With ωB97M-V/SMD//B3LYP-D4, we obtain for the aqueous cleavage of the Si-N bond of Si(OH)2-NH in the ring Si(OH)2NH(SiH2NH) (a cluster model of silicon nitride) by HF with H3O⁺ (3 extra explicit H2O, [preassociated etchant] = 1 M, associative mechanism) (remark: this method missed its lab check; the change with temperature is unreliable; ωB97M-V's Si-N barriers are far below those from measured etch rates) a Gibbs energy barrier at 80 °C (largest rise from the reactants or any minimum reached first, even off the path) of 9.7 kJ/mol and a log10 of the Eyring rate per bond in s⁻¹ (80 °C, 1 mol/L of preassociated etchant) of 11.4.
Calculations on the aqueous cleavage of the Si-Si bond of SiH-Si under the dimer of a nine-atom cage cut from Si(100) and capped with H (a cluster model of silicon) by F⁻ (adduct-free direct pathway, 1 M etchant, 3 added explicit waters) with ωB97M-V/SMD//B3LYP-D4 (remark: this method missed its lab check; the change with temperature is unreliable) yield a Gibbs energy barrier at 80 °C (largest rise from the reactants or any minimum reached first) of 128.6 kJ/mol and a log10 of the Eyring rate per bond in s⁻¹ (80 °C, 1 mol/L of etchant) of -6.2.
Calculations on the aqueous reaction Si(NH2)2(OH)-NH2 + OH⁻ (Si–N scission, SiN_x cluster model) (3 added explicit waters, c(etchant) = 1 mol/L, along the associative path) with ωB97M-V/SMD//B3LYP-D4 (remark: this method missed its lab check; the change with temperature is unreliable; ωB97M-V's Si-N barriers are far below those from measured etch rates) yield a Gibbs energy barrier at 80 °C (largest rise from the reactants or any minimum reached first) of 75.6 kJ/mol and a log10 of the Eyring rate per bond in s⁻¹ (80 °C, 1 mol/L of etchant) of 1.7.
With ωB97M-V/SMD//B3LYP-D4, we obtain for the aqueous cleavage of the Si-N bond of Si(NH2)2F-NHSiH3 (a cluster model of silicon nitride) by water (no further explicit waters, etchant at 1 mol/L, associative path) (remark: this method missed its lab check; the change with temperature is unreliable; probably overstates the barrier, as another protonated group would leave first; ωB97M-V's Si-N barriers are far below those from measured etch rates) a Gibbs energy barrier at 80 °C (largest rise from the reactants or any minimum reached first) of 117.0 kJ/mol, a log10 of the Eyring rate per bond in s⁻¹ (80 °C, in pure water) of -4.4, a Gibbs energy barrier at 160 °C (largest rise from the reactants or any minimum reached first) of 117.8 kJ/mol and a log10 of the Eyring rate per bond in s⁻¹ (160 °C, in pure water) of -1.3.
Calculations on the aqueous oxidation of the Ga-As bond of Ga(OH)2(H2O)-AsH2 (a cluster model of GaAs) by H2O2 (4 further explicit waters, etchant at 1 mol/L, multistep oxidation) with ωB97M-V/SMD//B3LYP-D4 (remark: this method missed its lab check; the change with temperature is unreliable; probably too high, as this functional overestimates saddles with a long O-O bond; the metal has fewer neighbors than in many solids, so may react far more easily than its film; the metal may hold too few waters; ωB97M-V's barriers on metals are below measured ones) yield a Gibbs energy barrier at 80 °C (largest rise from the reactants or any minimum reached first) of 116.9 kJ/mol and a log10 of the Eyring rate per bond in s⁻¹ (80 °C, 1 mol/L of etchant) of -4.4.
With ωB97M-V/SMD//B3LYP-D4, we obtain for Si-Si bond cleavage in Si(OH)3-SiH2OH (a cluster model of silicon) by HF in aqueous solution (3 added explicit waters, c(etchant) = 1 mol/L, along the associative path) (remark: this method missed its lab check; the change with temperature is unreliable) a Gibbs energy barrier at 80 °C (largest rise from the reactants or any minimum reached first) of 90.4 kJ/mol and a log10 of the Eyring rate per bond in s⁻¹ (80 °C, 1 mol/L of etchant) of -0.5.
With ωB97M-V/SMD//B3LYP-D4, we obtain for the aqueous cleavage of the Si-Cl bond of Si(OSiH3)2(OH)-Cl (a cluster model of SiO2 with leftover Cl) by HF2⁻ (3 further explicit waters, etchant at 1 mol/L, direct path with no adduct) (remark: this method missed its lab check; the change with temperature is unreliable) a Gibbs energy barrier at 80 °C (largest rise from the reactants or any minimum reached first) of 46.4 kJ/mol and a log10 of the Eyring rate per bond in s⁻¹ (80 °C, 1 mol/L of etchant) of 6.0.
Calculations on the cleavage of the Ti–O bond by HBr in water for the Ti(OH)3-OTi(OH)3 cluster model of TiO2 (3 extra explicit H2O, [preassociated etchant] = 1 M, via initial coordination of the entering group to the metal) with ωB97M-V/SMD//B3LYP-D4 (remark: this method missed its lab check; the change with temperature is unreliable; the metal has fewer neighbors than in many solids, so may react far more easily than its film; the metal may hold too few waters; ωB97M-V's barriers on metals are below measured ones; forms with a further bridge, which can be much lower, were left out) yield a Gibbs energy barrier at 80 °C (largest rise from the reactants or any minimum reached first) of 54.6 kJ/mol and a log10 of the Eyring rate per bond in s⁻¹ (80 °C, 1 mol/L of preassociated etchant) of 4.8.
With ωB97M-V/SMD//B3LYP-D4, we obtain for the cleavage of the In–N bond by H3PO4 in water for the InCl2(H2O)-NH2 cluster model of InN (3 additional explicit H₂O, etchant at 1 mol L⁻¹, path starting with binding of the new group at the metal center) (remark: this method missed its lab check; the change with temperature is unreliable; the metal has fewer neighbors than in many solids, so may react far more easily than its film; the metal may hold too few waters; ωB97M-V's barriers on metals are below measured ones) a Gibbs energy barrier at 80 °C (largest rise from the reactants or any minimum reached first) of 68.7 kJ/mol, a log10 of the Eyring rate per bond in s⁻¹ (80 °C, 1 mol/L of etchant) of 2.7, a Gibbs energy barrier at 160 °C (largest rise from the reactants or any minimum reached first) of 69.7 kJ/mol and a log10 of the Eyring rate per bond in s⁻¹ (160 °C, 1 mol/L of etchant) of 4.6.
With ωB97M-V/SMD//B3LYP-D4, we obtain for the aqueous cleavage of the Sn-O bond of Sn(OH)3-OSn(OH)2CH3 (a cluster model of a tin-oxo resist) by F⁻ (3 additional explicit H₂O, etchant at 1 mol L⁻¹, path starting with binding of the new group at the metal center) (remark: this method missed its lab check; the change with temperature is unreliable; the metal has fewer neighbors than in many solids, so may react far more easily than its film; the metal may hold too few waters; ωB97M-V's barriers on metals are below measured ones; forms with a further bridge, which can be much lower, were left out) a Gibbs energy barrier at 80 °C (largest rise from the reactants or any minimum reached first) of 51.5 kJ/mol and a log10 of the Eyring rate per bond in s⁻¹ (80 °C, 1 mol/L of etchant) of 5.3.
With ωB97M-V/SMD//B3LYP-D4, we obtain for Ge–Ge scission by HF in aqueous media (germanium modeled as the GeH2F–GeH3 cluster) (3 added explicit waters, c(etchant) = 1 mol/L, along the associative path) (remark: this method missed its lab check; the change with temperature is unreliable; ωB97M-V's barriers for Ge and SiGe are far above those from measured etch rates) a Gibbs energy barrier at 80 °C (largest rise from the reactants or any minimum reached first) of 146.2 kJ/mol and a log10 of the Eyring rate per bond in s⁻¹ (80 °C, 1 mol/L of etchant) of -8.8.
With ωB97M-V/SMD//B3LYP-D4, we obtain for H2O2 oxidation of the Ge–Ge linkage of Ge(GeH3)2(OH)-GeH3 (a molecular model of germanium) in water (+3 explicit H2O, 1 M etchant, 1-step oxidation) (remark: this method missed its lab check; the change with temperature is unreliable; B3LYP-D4 and ωB97M-V disagree, so the saddle may be misplaced; probably too high, as this functional overestimates saddles with a long O-O bond; ωB97M-V's barriers for Ge and SiGe are far above those from measured etch rates) a Gibbs energy barrier at 80 °C (largest rise from the reactants or any minimum reached first) of 170.9 kJ/mol and a log10 of the Eyring rate per bond in s⁻¹ (80 °C, 1 mol/L of etchant) of -12.4.
Calculations on the wet-etch step in which aqueous HF and H3O⁺ together break the Ge-O bond of the SiGe oxide model Ge(OH)3-OSiH3 (3 extra explicit H2O, [preassociated etchant] = 1 M, associative mechanism) with ωB97M-V/SMD//B3LYP-D4 (remark: this method missed its lab check; the change with temperature is unreliable) yield a Gibbs energy barrier at 80 °C (largest rise from the reactants or any minimum reached first) of 50.8 kJ/mol and a log10 of the Eyring rate per bond in s⁻¹ (80 °C, 1 mol/L of preassociated etchant) of 5.4.
With ωB97M-V/SMD//B3LYP-D4, we obtain for neutral Ga–P bond hydrolysis in Ga(OH)2(H2O)–PH2 (GaP cluster model) in water (extra explicit H2O: 6, medium: pure water, reaction: hydrolysis) (remark: this method missed its lab check; the change with temperature is unreliable; the metal has fewer neighbors than in many solids, so may react far more easily than its film; the metal may hold too few waters; ωB97M-V's barriers on metals are below measured ones) a Gibbs energy barrier at 80 °C (largest rise from the reactants or any minimum reached first) of 70.0 kJ/mol, a log10 of the Eyring rate per bond in s⁻¹ (80 °C, in pure water) of 2.5, a Gibbs energy barrier at 160 °C (largest rise from the reactants or any minimum reached first) of 86.9 kJ/mol and a log10 of the Eyring rate per bond in s⁻¹ (160 °C, in pure water) of 2.5.
With ωB97M-V/SMD//B3LYP-D4, we obtain for the aqueous oxidation of the Si-H bond of Si(SiH3)3-H (a cluster model of silicon) by H2O2 with H3O⁺ (3 further explicit waters, etchant at 1 mol/L, its parts already together, one-step oxidation) (remark: this method missed its lab check; the change with temperature is unreliable; probably too high, as this functional overestimates saddles with a long O-O bond) a Gibbs energy barrier at 80 °C (largest rise from the reactants or any minimum reached first) of 150.7 kJ/mol and a log10 of the Eyring rate per bond in s⁻¹ (80 °C, 1 mol/L of preassociated etchant) of -9.4.
Calculations on the aqueous cleavage of the Si-O bond of Si(CH3)3-OSiH3 (a cluster model of a low-k organosilicate) by water (helped by NH4⁺) (adduct-free direct pathway, 1 M etchant, 3 added explicit waters) with ωB97M-V/SMD//B3LYP-D4 (remark: this method missed its lab check; the change with temperature is unreliable) yield a Gibbs energy barrier at 80 °C (largest rise from the reactants or any minimum reached first) of 130.5 kJ/mol and a log10 of the Eyring rate per bond in s⁻¹ (80 °C, 1 mol/L of etchant) of -6.4.